Computed values

formula	symmetry	system	method	remark	conduction-band effective mass [mₑ]
CdZn2HgS4	I-4	-	DFT-PBEsol	-	0.11
BaAgPTe4	I-4	-	BLYP	-	1.04
Tl2O2ClBr	Pmm2	-	vdW-DF-C09	-	0.23
Si2H2Cl4	P2_1/c	+1.5% strain along [001], no Poisson relaxation	MS-PBEl	doubtful	2.02
Sc2S2Se	R-3m	-	HLE17	-	1.15
InAl4P2As3	Imm2	keeping the InGa4P2As3 lattice	DFT (LDA)	-	0.34
W4Se5Te3	Cm	+2.4% uniaxial strain parallel to [010]	rev-vdW-DF2	doubtful	0.55
ZrS2	P6_3mc	-1% biaxial strain parallel to (0001)	rev-vdW-DF2	-	0.63